DFT results

We ran r2SCAN+D4 on C14H9N2Cl [P2_1, No. 4] and found that its shear modulus is 5 GPa and its Young's modulus is 14 GPa. When AZTS (Ag2ZnSnS4) [I-42m, No. 121] is calculated with DFT-r2SCAN, the shear modulus is 18 GPa and the Young's modulus is 49 GPa.